| Formula | Space group | Theory | Positron lifetime in the defect-free lattice [ps] |
|---|---|---|---|
| LuYC2Br2 | No. 8 | two-component LDA | 264 |
| NbPdSi | Pnma | two-component LDA | 116 |